Simulation summary

| Compound | Space group | System | Method | Remark | Result |
|---|---|---|---|---|---|
| La₆Ge₂AsTe₃ | P1̄, no. 2 | neutral La vacancy (next to 2 As, 1 Ge and 3 Te), 36-atom simulation cell | DFT-r2SCAN | - | average nearest-neighbor outward relaxation at the defect site 0.108 Å; maximum change in position of a host atom 0.202 Å |
| LaPdAuSn₂ | P1̄, no. 2 | neutral La vacancy, 30-atom simulation cell | DFT-r2SCAN | - | average nearest-neighbor outward relaxation at the defect site -0.005 Å; maximum change in position of a host atom 0.152 Å |
| TbRuGa₃ | Pm3̄m, no. 221 | neutral Ru vacancy, 30-atom simulation cell | DFT-PBEsol | - | average nearest-neighbor outward relaxation at the defect site -0.015 Å; maximum change in position of a host atom 0.042 Å |
| Sc₄ZrAg₃ | P4/mmm, no. 123 | neutral Zr vacancy, 32-atom simulation cell | DFT-r2SCAN | - | average nearest-neighbor outward relaxation at the defect site -0.038 Å; maximum change in position of a host atom 0.196 Å |
| ordered MoS₁.₂₅Se₀.₇₅ | P3m1, no. 156 | neutral Se antisite on the S site (site 1 of 5), 36-atom simulation cell | r²SCAN+D3(BJ) | doubtful: the result may have an error that comes from the set-up or the analysis | average nearest-neighbor outward relaxation at the defect site 0.045 Å |
| CsPS₃ | Immm, no. 71 | neutral Cs vacancy, 40-atom simulation cell | DFT-r2SCAN | - | average nearest-neighbor outward relaxation at the defect site 0.045 Å; maximum change in position of a host atom 0.285 Å |
| ZrO₂ | C2/m, no. 12 | neutral Zr vacancy (site 1 of 2), 36-atom simulation cell | DFT-HSE06 | - | average nearest-neighbor outward relaxation at the defect site 0.043 Å; maximum change in position of a host atom 0.589 Å |
| Ca2HfIr3 | P63/mmc | neutral Hf vacancy, 36-atom cell | DFT-r2SCAN | - | average nearest-neighbor outward relaxation at the defect site -0.044 Å; maximum change in position of a host atom 0.230 Å |
| MnAu2Al | P63/mmc | neutral Al vacancy, 32-atom cell | DFT-r2SCAN | - | average nearest-neighbor outward relaxation at the defect site -0.014 Å; maximum change in position of a host atom 0.058 Å |
| ordered Cd₀.₅Zn₀.₅Se₀.₇₅Te₀.₂₅ | Pm, no. 6 | neutral Te antisite on the Cd site (site 3 of 4), 32-atom simulation cell | DFT-r2SCAN | - | average nearest-neighbor outward relaxation at the defect site 0.139 Å; maximum change in position of a host atom 0.551 Å |
| Ir₃RhSi₄ | Pm, no. 6 | neutral Si vacancy (site 3 of 4), 32-atom simulation cell | DFT-r2SCAN | - | average nearest-neighbor outward relaxation at the defect site 0.026 Å; maximum change in position of a host atom 0.165 Å |
| RhCoNiAl | I4̄m2, no. 119 | neutral Ni vacancy, 32-atom simulation cell | DFT-r2SCAN | - | average nearest-neighbor outward relaxation at the defect site -0.004 Å; maximum change in position of a host atom 0.028 Å |